| formula | space group | case | functional | remark | result |
|---|---|---|---|---|---|
| cubic Ge | Fd$\bar{3}$m, no. 227 | Pt interstitial at the (111) CTB, charge 0, relative to its lowest site in the bulk | r2SCAN (VASP) | not checked against measurements | site energy at 0.0 Å from the fault center with 6 Ge neighbors (lower of 2 distinct values) -0.120 eV; E$_{seg}$ (0.0 Å from the fault midplane, coordinated by 6 Ge, highest of 2 distinct values) 0.551 eV; relative energy of the site adjacent to 6 germanium atoms at a distance of 1.6 Å from the middle of the fault -0.165 eV; relative energy of the site adjacent to 6 germanium atoms at a distance of 4.9 Å from the middle of the fault 0.010 eV; relative energy of the site adjacent to 6 germanium atoms at a distance of 6.6 Å from the middle of the fault 0.007 eV; relative energy of the site adjacent to 6 germanium atoms at a distance of 8.2 Å from the middle of the fault 0.012 eV |
| Ir(111) (clean surface) | - | F atom (bonded to C; one of 6 alike) of intact adsorbed hexafluoroacetylacetone (enol), coverage 0.98 per nm² | PBEsol ΔSCF on r2SCAN+rVV10 geometries | not checked against measurements | core-level F 1s binding-energy shift (relative to F bonded to C in gaseous Hhfac, 1.35 Å from its heavy neighbour, after adding the adsorbate-free surface's work function) -1.87 eV |
| Te(tBu)2 adsorbed on bare Cu(111) | - | coverage 0.67 per nm², intact | rev-vdW-DF2 | the same calculation in r2SCAN+rVV10 missed its lab check | E$_{ads}$ (negative for stable adsorption) -1.34 eV |
| gas-phase reaction AsCl2(OMe) → AsCl2 + OMe | - | - | CCSD(T)//PBE0-D3(BJ) | not checked against measurements | BDE at 298 K 312.3 kJ mol⁻¹ |
| TiN/o-Hf$_{0.5}$Zr$_{0.5}$O$_2$/TiN stack in short circuit ((001)-oriented Pca2_1 film, Ti-terminated (111) electrodes) | - | 8 cation planes thick, ordered alloy, rock-salt TiN strained to fit the film, abrupt single-domain model, polarization counted from cubic fluorite, polarized from bottom to top, with one O vacancy between cation planes 4 and 5 from the bottom, on a site that is fourfold in the bulk, one per 79 Å², neutral cell | PBEsol with a finer k-mesh on r2SCAN+rVV10 geometries | not checked against measurements; the film became distorted at an interface | VFE (uncorrected, relative to O$_2$ at 0 K) 6.04 eV |
| wurtzite GaN containing 25 at.% scandium relative to total cations | - | (0001) film at -3% biaxial strain, one quasi-random Ga36Sc12N48 cell | r2SCAN+rVV10 | - | effective CN of Ga 4.0; d$_{mean}$(Ga), bond length 1.931 Å; effective CN of Sc 4.0; d$_{mean}$(Sc), bond length 2.049 Å; effective CN of N 3.9; d$_{mean}$(N), bond length 1.954 Å |
| fcc iridium (111) junction with a 4-atomic-plane rock-salt TaC(001) liner | - | listed from the bottom up, matched at 15:10:15 surface cells, strained by up to 2.4%, each crystal's close-packed rows turned from the last one's by 4° then 4°, the two leads aligned | r²SCAN | an idealized interface | interlayer spacing between the TaC and the upper Ir 2.26 Å; shortest interfacial C-Ir distance, TaC to top Ir 2.17 Å; shortest interfacial Ta-Ir distance, TaC to top Ir 2.62 Å |
| bare a-Al$_2$O$_3$ | - | reaction HfCl4 → HfCl3* + Cl* (dissociative adsorption), 1.11 nm² cell | HSE06-D3(BJ)//r2SCAN+rVV10 | not checked against measurements; one patch of a glass that a learned potential made | reactant adsorption energy (negative if bound) -3.25 eV; E(product) − E(separated reactants) -3.44 eV |
| the gas-phase reaction Rh(iPr-amd)(C2H4)2 + H2 → RhH(C2H4)2 + HiPr-amd | - | iPr-amd: N,N'-diisopropylacetamidinato | ωB97M-V//PBE0-D3(BJ) | not checked against measurements | reaction enthalpy ΔH$_r$ at T = 298 K 82.0 kJ mol⁻¹; reaction Gibbs free energy at 298 K and 1 bar 53 kJ mol⁻¹; reaction Gibbs free energy at 500 K and 1 bar 34 kJ mol⁻¹; reaction Gibbs free energy at 700 K and 1 bar 16 kJ mol⁻¹ |
| reaction H2* + Cl* → HCl* + H* on Rh(111) precovered with 6.0 I per nm² | - | 1.01 nm² cell | r2SCAN+rVV10//rev-vdW-DF2 | the same calculation in rev-vdW-DF2 missed its lab check on clean surfaces' barriers; DFT didn't follow the whole path; the slab's lower magnetic state isn't used; it binds differently on the clean surface; the clean surface's value is doubtful | ΔE$_a$,app (covered − clean), with gas-phase reference states 0.44 eV |
| wurtzite GaN with Mg on 8.33% of the cation sites and Si on 8.33% of the cation sites | - | (0001) film at 0% biaxial strain, one quasi-random Ga40Mg4Si4N48 cell | r²SCAN | not checked against measurements | kt² 1.5 % |
| CH2 adsorbed on Si(100)-(2×1), with one Cl on each dimer atom | - | coverage 0.85 per nm², intact | HSE06-D3//r2SCAN+rVV10 | not checked against measurements; distant slab atoms move, so it may depend on the cell's size; at best metastable, as a reacted form is lower in r2SCAN+rVV10 | E$_{ads}$ (negative for stable adsorption) -1.86 eV |
| hydroxylated wurtzite ZnO(0001), with 5.6 bridging OH per nm² | - | surface O atom (bonded to H and Zn, and to Hf of the adsorbate; donating an H bond to O; 0.5 Å above the adsorbate-free surface's top heavy atom) beside the adsorbed product of the step O-H* + Hf(NMe2)4 → O-Hf(NMe2)3* + HNMe2, coverage 0.92 per nm² | PBEsol ΔSCF on r2SCAN+rVV10 geometries | its lab check passed, but had no case like this; the slab has an unscreened polarization field; the slab's own field lowers the top's lines by roughly 0.2 eV against the substrate's; the product may have lower forms | O 1s BE (vs. E$_{vac}$ of the adsorbate-free surface, one-point calibration to experiment) 534.39 eV; binding energy offset of the oxygen 1s photoemission peak from the substrate's own peak 0.86 eV |
| amorphous InGaZnO4 of low density (4.75 g/cm³) | - | O atom (bonded to 2 In and 1 Ga; 3.35 Å from the defect) at interstitial H (charge +1; as a hydroxyl; nearest metals Ga at 2.3 Å, Ga at 2.6 Å, In at 2.7 Å, Ga at 2.9 Å and Ga at 3.1 Å) | r²SCAN | such values missed their lab check; a learned potential made the glass; includes a lasting rearrangement of the glass | ¹⁷O quadrupole coupling constant (C_Q) 6.15 MHz; asymmetry η$_Q$ of the quadrupole coupling tensor 0.35 |
| gas-phase GaH(OH$_2$) fragmentation yielding GaH and H$_2$O | - | - | ωB97M-V//ωB97X-D3(BJ) | not checked against measurements | bond dissociation energy D_0 0.26 eV |
| gas-phase reaction SiCl3(CH2CH2CH3) + Si(O)(OSiH3)3 → SiCl3(CH2CHCH3) + Si(OH)(OSiH3)3 | - | second reactant: a molecular model of a non-bridging oxygen, which is an Si-O radical; surface modeled: silica | transition-state theory with Eckart tunneling on r2SCAN-D4//ωB97X-D3(BJ) | not checked against measurements; a lower saddle may exist; overstated, as the saddle lies below the reactants | log10(k$_∞$/cm³ molecule⁻¹ s⁻¹) at 100 °C -12.6; log10(k$_∞$/cm³ molecule⁻¹ s⁻¹) at 200 °C -13.6; log10(k$_∞$/cm³ molecule⁻¹ s⁻¹) at 300 °C -14.3; log10(k$_∞$/cm³ molecule⁻¹ s⁻¹) at 400 °C -14.7 |
| monoclinic HfO$_2$ | - | Si dopant on a Hf site next to a Sn dopant on a Hf site, charge -2, C1 symmetry, local vibrational mode: the 2nd highest of 3 | HSE06 at r2SCAN's lattice | its lab check passed, but had no case like this; the structure may be metastable in r2SCAN | mode frequency (harmonic) 891 cm^-1 |
| H interstitial in 1:1:4 (In:Ga:Zn) amorphous In-Ga-Zn oxide | - | mean over sites | HSE06 | a learned potential made the glass; not checked against measurements | lowest single-hop barrier for proton transfer to another O, charge +1 0.63 eV |
| OH-terminated amorphous SiO$_2$ (4.1 OH nm⁻²) | - | Ga atom (bonded to 3 O of the surface) of the adsorbed product of the step O-H* + (O)2GaEt* → (O)3Ga* + C2H6 (earlier: GaEt3 binds at O-H and loses Et as C2H6, then the grafted group loses Et as C2H6 to another O-H), coverage 0.69 per nm² | PBEsol ΔSCF on r2SCAN+rVV10 geometries | its lab check passed, but had no case like this; one small patch, and a learned potential made the glass; the surface is metastable, as it has a lower form; its calibration, in a metal, may not carry over; the product may have lower forms | Ga 2p3/2 BE (vs. E$_{vac}$ of the adsorbate-free surface, one-point calibration to experiment) 1125.02 eV |
| complex formed by In(CH$_3$)$_3$ and SiH$_3$N(CH$_3$)$_2$ in the gas phase before they exchange ligands to produce In(N(CH$_3$)$_2$)(CH$_3$)$_2$ and SiH$_3$CH$_3$ | - | singlet | ωB97X-D3(BJ) | - | distance between the In and C atoms whose bond is broken in the reaction 2.17 Å; MBO(In–C) for the bond broken during the reaction 1.04; distance between the Si and N atoms whose bond is broken in the reaction 1.76 Å; MBO(Si–N) for the bond broken during the reaction 0.94; indium–nitrogen distance for the bond that the reaction forms 2.42 Å; Mayer bond order of the In–N bond formed in the reaction 0.19 |
| amorphous gallium zinc oxide with an atomic Ga:Zn ratio of 1:2 | - | Zn atom (bonded to 3 O and 1 H; to 4 O without the defect; 1.56 Å from the defect) at an O vacancy holding one H (charge -1; as H on metal; the missing O was bonded to 2 Ga and 1 Zn; nearest metals Zn at 1.6 Å, Ga at 1.8 Å, Zn at 3.0 Å, Ga at 3.2 Å and Zn at 3.3 Å) | r²SCAN | not checked against measurements; a learned potential made the glass; metals trap two of the electrons, and in HSE06 such forms are almost never as stable as charge +1; without the cell's charged background, about 0.2 eV higher per unit of positive charge; with the core hole its sign may differ | initial-state Zn 1s binding energy relative to the average for zinc in the defect-free film 0.96 eV; Zn 1s BE shift (initial state only, same atom, defective minus pristine) 0.26 eV |
| the aqueous conversion of [ZrF2(OH)2(H2O)2] (distorted octahedral, singlet) to [ZrF2(OH)2(H2O)3] (pentagonal bipyramidal, singlet) | - | balanced by liquid water | r2SCAN-D4/SMD//B3LYP-D4 with no outer waters | not checked against measurements | standard Gibbs energy difference (products − reactants) at 25 °C 21.1 kJ mol⁻¹ |
| bare (100) face of TiN | - | N atom (bonded to 2 C and Si, and to Ti of the surface; one of 2 alike) of intact adsorbed SiMe2(NMe2)2, coverage 0.86 per nm² | r2SCAN ΔSCF on r2SCAN+rVV10 geometries | its lab check passed, but had no case like this | initial-state contribution to the N 1s core-level shift relative to the substrate peak 1.94 eV |
| orthorhombic CuS$_2$ | Pnnm, no. 58 | - | r²SCAN | not checked against measurements | Sharvin conductance per unit area through the (001) plane 0.584 ×10¹⁵ S/m²; Sharvin conductance per unit area through the (100) plane 0.711 ×10¹⁵ S/m²; Sharvin conductance per unit area through the (010) plane 0.492 ×10¹⁵ S/m²; Sharvin conductance per unit area through the (110) plane 0.664 ×10¹⁵ S/m²; Sharvin conductance per unit area through the (101) plane 0.614 ×10¹⁵ S/m²; Sharvin conductance per unit area through the (011) plane 0.583 ×10¹⁵ S/m² |